First-principles data

When Y substituting for Pd in TaPd [P4/nmm] (1 in 16) is calculated with PET-OMat-S (machine-learned potential), the substitutional energy is 2.06 eV.
When a Cd substitutional on Sn (Cd_{Sn}) (6-fold site) in Sn3O4 [P2_1/c, #14] (sublattice concentration 1/12) is calculated with rVV10, the substitutional energy is 3.55 eV.
We ran HSE06 on ScTiPd2 [P4/mmm] and found that its N(E) within ~0.2 eV of EF is 0.705 states/eV per atom and its mean Fermi velocity ⟨vF⟩ is 4.393 10⁵ m/s.
When ordered ScAl0.5In1.5Te4 [C2/m, #12] is calculated with BEEF-vdW (remark: doubtful: it includes the strain energy of another functional's geometry), the E_f is -0.57 eV atom⁻¹.
We ran HSE12s on the (100) surface of RuRhNi2 [I-4m2] (5.4 Å film) and found that its work function Φ is 4.91 eV.
We ran MACE-MPA-0 (machine-learned potential) on InGa4BP6 [Cm, #8] and found that its E_f is -0.22 eV atom⁻¹.
When InGa2Te4 [I-42m] is calculated with r2SCAN, the N(E) within ~0.2 eV of EF is 0.343 states/eV per atom.
When the (110) surface of Hf5VRu4 [P4/mmm] (9.1 Å film) is calculated with PET-OMat-S (machine-learned potential), the specific surface energy is 2.00 J m-2.
We ran HSE06 on Pb substituting for Ga in BaGaTaO5 [C2/c] (1 in 4) and found that its calculated widest gap in the density of states around EF is 1.873 eV, its calculated energy gap between occupied and unoccupied states is 1.051 eV, its net spin magnetic moment per cell is 1 μB and its max. atomic spin moment ms is 0.180 μB.
We ran mBEEF on the (100) surface of BaInGa2Ge [C2] (7.2 Å film) and found that its work function Φ is 3.82 eV.
We ran HSE12s on YCu3P2 [P-1, #2] and found that its N(E) within ~0.4 eV of EF is 0.182 states/eV per atom.
When Fe5WSi4 [P4/mmm] is calculated with MS-B86bl, the N(E) within ~0.2 eV of EF is 0.254 states/eV per atom.
When NbPd3 [Pmmn, #59] is calculated with BEEF-vdW, the calculated band gap is 0.00 eV.
When FeNi2Pt4 [Immm] is calculated with PBEsol, the magnetic moment is 0.78 μ_B/atom.
When a Ga substitutional on Au (Ga_{Au}) in TiAu4 [C2/m, #12] (sublattice concentration 1/24) is calculated with HSE06, the substitutional energy is 0.66 eV.
We ran r2SCAN on the CaHgO2(11-20) surface [R-3m, #166] (film 3.6 angstroms in thickness) and found that its specific surface energy is 0.56 J m-2.
We ran PET-OMAD-S (machine-learned potential) on WSiGe [Amm2, #38] and found that its Debye characteristic temperature from elastic data is 404.4 K.
When an Ag substitutional on Mg (Ag_{Mg}) in chalcopyrite MgGeP2 (sublattice concentration 1/10) is calculated with r2SCAN, the net spin magnetic moment per cell is 0.926 μB and the max. atomic spin moment ms is 0.122 μB.
When AuZn [P2_13, #198] is calculated with HSE06, the calculated band gap is 0.00 eV. When AuZn (CsCl type, Pm-3m) is measured, the band gap is 0 eV (a metal, no gap).
We ran HISS on Ca2Rh2Sb [C2/c, #15] and found that its N(E) within ~0.2 eV of EF is 0.187 states/eV per atom.
We ran LDA on a Ti substitutional on Hf (Ti_{Hf}) in ordered Hf0.5Zr0.5V2 [F-43m, #216] (sublattice concentration 1/4) (remark: doubtful: it includes the strain energy of another functional's geometry) and found that its substitutional energy is 0.22 eV.
When the AgInBi(001) surface [Immm, #71] (film 11.7 angstroms in thickness) is calculated with vdW-DF3-opt1, the work function Φ is 4.48 eV.
When ordered Si0.5Ge0.5S [Cm, #8] is calculated with PBEsol+D3(BJ) (remark: doubtful: it includes the strain energy of another functional's geometry), the mixing energy relative to SiS and GeS in the Cmc21 structure is 13.90 meV atom⁻¹.
We ran r2SCAN on the LaRu2GeP(100) surface [I4mm, #107] (film 6.2 angstroms in thickness) and found that its average distance from each atom to its closest neighbor is 2.473 Å, its z_max − z_min of the slab's atomic positions is 4.354 Å and its shortest interatomic contact is 2.240 Å.